HCOO on the (111) face of rhodium precovered by N,N′-dimethylacetamidinate at 2.5 per nm², 1.57 nm² cell, Me-amd: N,N'-dimethylacetamidinate by rev-vdW-DF2 (remark: this method missed its lab check on clean surfaces; the clean surface's cell may differ in width) -> adsorption energy penalty vs. the clean surface (positive = weaker binding) -0.11 eV
Si2Cl6 on nickel-terminated δ-Ni2Si(100) (axes b < a < c) with a pre-existing CO coverage of 3.8 per nm², 1.05 nm² of surface per periodic cell by rev-vdW-DF2 (remark: this method missed its lab check on clean surfaces; it binds differently on the clean surface) -> adsorption energy penalty vs. the clean surface (positive = weaker binding) 0.45 eV
H2O on the (111) face of iridium precovered by N,N′-dimethylacetamidinate at 2.5 per nm², 1.61 nm² cell, Me-amd: N,N'-dimethylacetamidinate by rev-vdW-DF2 (remark: this method missed its lab check on clean surfaces; the clean surface's cell may differ in width; it binds differently on the clean surface) -> adsorption energy penalty vs. the clean surface (positive = weaker binding) -0.04 eV
HCOO adsorbed on the (10-15) face of ruthenium with an existing adlayer of 1.8 EtCp/nm², 1.69 nm² of surface per periodic cell by optB88-vdW//rev-vdW-DF2 (remark: the same calculation in rev-vdW-DF2 missed its lab check on clean surfaces; the clean surface's cell may differ in width) -> adsorption energy penalty vs. the clean surface (positive = weaker binding) -0.11 eV
SiHI2 on the Si-terminated CoSi2(111) surface with a precoverage of 3.4 EtCp per nm², 1.49 nm² of surface per periodic cell by r²SCAN+rVV10//rev-vdW-DF2 (remark: the same calculation in rev-vdW-DF2 missed its lab check on clean surfaces; an adsorbed state may be short-lived; the layer has a lower arrangement that the search missed; the clean surface's cell may differ in width) -> adsorption energy penalty vs. the clean surface (positive = weaker binding) 1.09 eV
MoOF4 adsorbed on Mo(110) precovered with 10.7 NH per nm², 1.12 nm² cell by optB88-vdW//rev-vdW-DF2 (remark: the same calculation in rev-vdW-DF2 missed its lab check on clean surfaces; it may split as it lands) -> adsorption energy penalty vs. the clean surface (positive = weaker binding) 1.09 eV
Si3H8(ads) on C54-TiSi2(111) (Si-term., 13.2 F/nm² preadsorbed), 1.36 nm² of surface per periodic cell by r²SCAN+rVV10//rev-vdW-DF2 (remark: the same calculation in rev-vdW-DF2 missed its lab check on clean surfaces; the surface itself rearranges; the layer rearranges into a lower form than its reference; it may split as it lands; an adsorbed state may be short-lived; the layer has a lower arrangement that the search missed; the search may have missed a lower arrangement of the layer; may include a further rebuilding of the surface; the layer is metastable; it binds differently on the clean surface) -> adsorption energy penalty vs. the clean surface (positive = weaker binding) 0.39 eV
TiCl4 adsorbed on an aluminum-terminated Al3Ti(110) slab precovered with 17.1 hydrogen atoms per nm², 1.4 nm² of surface per periodic cell by rev-vdW-DF2 (remark: this method missed its lab check on clean surfaces; an adsorbed state may be short-lived; the search may have missed a lower arrangement of the layer; it binds differently on the clean surface) -> adsorption energy penalty vs. the clean surface (positive = weaker binding) 1.10 eV
H2 on Al/Co-terminated CoAl(110) with 14.3 preadsorbed Al atoms/nm², 0.91 nm² of surface per periodic cell by optB88-vdW//rev-vdW-DF2 (remark: the same calculation in rev-vdW-DF2 missed its lab check on clean surfaces; an adsorbed state may be short-lived; it may split as it lands) -> adsorption energy penalty vs. the clean surface (positive = weaker binding) -0.01 eV
MoCl4 adsorbed on Si-terminated Mo3Si(110) with 8.9 × 10¹⁴ atoms/cm² of predeposited Si, 1.35 nm² of surface per periodic cell by r²SCAN+rVV10//rev-vdW-DF2 (remark: the same calculation in rev-vdW-DF2 missed its lab check on clean surfaces; it may split as it lands) -> adsorption energy penalty vs. the clean surface (positive = weaker binding) 0.71 eV
Al(CH3)2 adsorbed on Al-terminated RuAl(100) precovered with 2.5 Me-amd per nm², 1.61 nm² cell, Me-amd: N,N'-dimethylacetamidinate by r²SCAN+rVV10//rev-vdW-DF2 (remark: the same calculation in rev-vdW-DF2 missed its lab check on clean surfaces; the clean surface's cell may differ in width) -> adsorption energy penalty vs. the clean surface (positive = weaker binding) 0.05 eV
AlH(CH3) adsorption on NiAl(110) terminated by both Al and Ni, bearing 3.0 preadsorbed ethylcyclopentadienyl ligands per nm², 1.64 nm² of surface per periodic cell by r²SCAN+rVV10//rev-vdW-DF2 (remark: the same calculation in rev-vdW-DF2 missed its lab check on clean surfaces; an adsorbed state may be short-lived; the clean surface's cell may differ in width) -> adsorption energy penalty vs. the clean surface (positive = weaker binding) 0.31 eV
SiH3Cl adsorbed on Si-terminated tetragonal MoSi2(112) precovered with 1.8 C6H6 per nm², 1.65 nm² cell by rev-vdW-DF2 (remark: this method missed its lab check on clean surfaces; the clean surface's cell may differ in width) -> adsorption energy penalty vs. the clean surface (positive = weaker binding) -0.09 eV
CH3 adsorbed on Al-terminated θ-CuAl2(001) precovered with 2.2 Me-amd per nm², 1.83 nm² cell, Me-amd: N,N'-dimethylacetamidinate by rev-vdW-DF2 (remark: this method missed its lab check on clean surfaces; the layer has a lower arrangement that the search missed; the clean surface's cell may differ in width) -> adsorption energy penalty vs. the clean surface (positive = weaker binding) -0.08 eV
PtCl2(CO)2 adsorbed on Si-terminated PtSi(011) (axes b < a < c) precovered with 3.8 N(CH3)2 per nm², 1.58 nm² cell by rev-vdW-DF2 (remark: this method missed its lab check on clean surfaces; an adsorbed state may be short-lived; it may split as it lands; a pose with a barely broken bond is lower; it binds differently on the clean surface) -> adsorption energy penalty vs. the clean surface (positive = weaker binding) 0.89 eV
SiH2I2 adsorbed on a Ni/Si-terminated NiSi(111) slab already carrying 1.9 Me-amd per nm², 1.54 nm² cell, Me-amd: N,N'-dimethylacetamidinate by optB88-vdW//rev-vdW-DF2 (remark: the same calculation in rev-vdW-DF2 missed its lab check on clean surfaces; a pose with a barely broken bond is lower; an adsorbed state may be short-lived; it may split as it lands; the search may have missed a lower arrangement of the layer; the clean surface's cell may differ in width; it binds differently on the clean surface) -> adsorption energy penalty vs. the clean surface (positive = weaker binding) -0.07 eV
AlH(CH3)2* on Al-terminated Al3Ta(110) precovered by CH3O* at 8.6 nm⁻², 1.4 nm² of surface per periodic cell by optB88-vdW//rev-vdW-DF2 (remark: the same calculation in rev-vdW-DF2 missed its lab check on clean surfaces; the surface itself rearranges; the layer rearranges into a higher form than its reference, and a lower one may exist; an adsorbed state may be short-lived; the layer has a lower arrangement that the search missed; it binds differently on the clean surface) -> adsorption energy penalty vs. the clean surface (positive = weaker binding) 0.76 eV
Si3H8 adsorbed on Si-terminated MnP-type RhSi(011) (axes b < a < c) precovered with 12.6 Si per nm², 1.58 nm² cell by r²SCAN+rVV10//rev-vdW-DF2 (remark: the same calculation in rev-vdW-DF2 missed its lab check on clean surfaces; an adsorbed state may be short-lived; it may split as it lands; the search may have missed a lower arrangement of the layer; it binds differently on the clean surface) -> adsorption energy penalty vs. the clean surface (positive = weaker binding) 0.79 eV
SiH3CH3 on Co/Si-terminated CoSi(100) with 1.3 iPr-amd nm⁻² preadsorbed, 1.56 nm² cell, iPr-amd: N,N'-diisopropylacetamidinate by rev-vdW-DF2 (remark: this method missed its lab check on clean surfaces; it may split as it lands; the clean surface's cell may differ in width) -> adsorption energy penalty vs. the clean surface (positive = weaker binding) 0.09 eV